CoIn6 (space group P4/mmm), neutral Co vacancy, 28-atom cell, In-rich | HSE06 hybrid DFT (remark: doubtful: it includes the strain energy of another functional's geometry) | defect formation enthalpy ΔH_f: 0.24 eV
magnesium lanthanum silicide MgLaSi2 (space group I41/amd, no. 141), Hf_La defect, sublattice concentration 1/8 | HSE06 hybrid DFT | near-Fermi-level density of states (DOS, window half-width ≈ 0.4 eV): 0.217 states/eV per atom
intermetallic Pd2In (space group Pnma, no. 62), (010) surface, film thickness 6.3 Å | r2SCAN meta-GGA | ⟨d_NN⟩: 2.713 angstrom | film thickness measured between the outermost atomic centers: 4.471 angstrom | separation of the closest pair of atoms: 2.680 angstrom
NaH3O2 (space group Pbca, no. 61), sheet, layer number N = 1 | r2SCAN+D3(BJ)-ATM | CBM effective mass: 0.69 m_e
intermetallic Fe4PdNi5 (space group Pmmm, no. 47) | DFT-LDA (remark: doubtful: it includes the strain energy of another functional's geometry) | ΔH_f: -0.01 eV atom⁻¹
zirconium palladium antimonide ZrPd2Sb (space group P63/mmc, no. 194), (10-10) surface, film thickness 7.7 Å | DFT (PBEsol) | WF: 4.03 eV
rhodium zinc germanide Rh2ZnGe (space group P4/mmm, no. 123), (110) surface, film thickness 4.2 Å | r2SCAN+D3(BJ)-ATM | theoretical band gap: 0.00 eV
Sc2SbTe (space group R-3m, no. 166), (11-20) surface, film thickness 8.2 Å | HISS | WF: 3.56 eV
intermetallic Ru3Ga2Al (space group Cmmm, no. 65), (100) surface, film thickness 6.3 Å | r2SCAN meta-GGA | ⟨d_NN⟩: 2.563 angstrom | film thickness measured between the outermost atomic centers: 4.314 angstrom | separation of the closest pair of atoms: 2.543 angstrom
intermetallic Ca3La3Pd4 (space group C2, no. 5), Li_Pd defect (site 1 of 3), sublattice concentration 1/12 | AM05 (remark: doubtful: it includes the strain energy of another functional's geometry) | substitution energy: 1.78 eV
Hf3Zr3NbN8 (space group R-3m), Pb substituting for Zr, 1 in 6 | rev-vdW-DF2 | near-Fermi-level density of states (DOS, window half-width ≈ 0.4 eV): 0.260 states/eV per atom
intermetallic La2Pt3NiGa4 (space group P-4m2, no. 115), Ga_i (q = 0) defect, 30 atoms per supercell | r2SCAN meta-GGA | near-Fermi-level density of states (DOS, window half-width ≈ 0.4 eV): 0.562 states/eV per atom
Al7P4As3 (space group C2, no. 5), Sn_P defect (site 2 of 2), sublattice concentration 1/8 | PBEsol+D3 | theoretical largest eigenvalue gap in the neighborhood of the Fermi level: 0.778 eV | theoretical gap between the highest occupied and lowest unoccupied levels: 0.000 eV
intermetallic Ta4Nb2Mo (space group Cmmm, no. 65) | rev-vdW-DF2 | near-Fermi-level density of states (DOS, window half-width ≈ 0.4 eV): 0.969 states/eV per atom
NbMoS2Se2 (space group P-6m2) | r2SCAN+D3(BJ) | lattice parameter along the a axis: 3.318 angstrom | lattice constant c: 12.51 angstrom
Hf4Ir4Co4ZnIn3 (space group P-43m, no. 215) | PET-OMat-S (machine-learned potential) | Hill shear modulus: 58.25 GPa | VRH-averaged elastic modulus E: 156.9 GPa | largest normal-mode wavenumber at the simulation cell's Brillouin-zone center: 201.0 1/cm | energy of mixing ΔE_mix (reference states: HfIrCoIn and HfIrCoZn, both in space group F-43m): 5.820 meV per atom | Hill-averaged Poisson ratio: 0.347 | longitudinal wave velocity of the polycrystalline aggregate: 4.249 km s⁻¹